Simulation summary

Formula; Symmetry; Theory; Result
hexagonal Li2BaCu2P2; P63/mmc; hybrid DFT (HSE06); "calculated least direct gap 1.03 eV; density 4.62 g/cm³; energy above competing phases -16 meV/atom"
trigonal CaMg2MnH8; P-3m1; DFT (r2SCAN); calculated least direct gap 1.01 eV